Computed values

According to SOGGA, Li$_{3}$NbS$_{2}$Se$_{2}$ in #35 has an effective mass of electrons of 1.68 mₑ.